r²SCAN gives the (101) surface of Pt1 V1 (P4/mmm, No. 123) (slab thickness = 15.4 Å) a work function of 5.05 eV. DFT-LDA predicts that the (101) surface of As4 Ca1 Cu8 (I4/m, No. 87) (slab thickness = 7.1 Å) has a work function of 4.84 eV. GGA-PBEsol gives the (100) surface of Co1 Ni1 Ta1 (I4mm, No. 107) (slab thickness = 4.7 Å) a work function of 4.36 eV. vdW-DF2 gives the (110) surface of Pd1 Pt3 W2 (Pmm2, No. 25) (slab thickness = 4.5 Å) a work function of 5.09 eV. r²SCAN predicts that the (001) surface of Ga4 Mg2 Y1 (C2/c, No. 15) (slab thickness = 5.7 Å) has a work function of 3.79 eV. HSEsol gives the (100) surface of Ge2 Pd2 Pt1 (Cmc2₁, No. 36) (slab thickness = 7.6 Å) a work function of 4.87 eV. HSE predicts that the (110) surface of MnP-type VS (slab thickness = 8.3 Å) has a work function of 4.29 eV. HSE gives the (10-11) surface of In4 Ir1 Rh2 (R-3m, No. 166) (slab thickness = 11.5 Å) a work function of 4.10 eV. r2SCAN+rVV10 predicts that a neutral vacancy on the cobalt sublattice in a sheet of Ag1 Cl3 Co1 (simulation box of 20 atoms) (remark: not the ground state; doubtful) has a work function of 6.59 eV. r²SCAN predicts that the (101) surface of Cr2 Rh3 (I4/mmm, No. 139) (slab thickness = 7.8 Å) (remark: doubtful) has a work function of 4.29 eV. GGA-PBEsol gives the (110) surface of Bi2 Ca1 In2 Sn1 (Pmc2₁, No. 26) (slab thickness = 8.5 Å) a work function of 3.58 eV. optPBE-vdW gives the (110) surface of Mo1 N2 W2 Zr1 (P4mm, No. 99) (slab thickness = 8.5 Å) a work function of 4.13 eV.